Simulation summary

Hg3SeTe2 (C2)
functional: DFT-HSE06
theoretical minimum vertical gap between the valence and conduction bands: 1.15 eV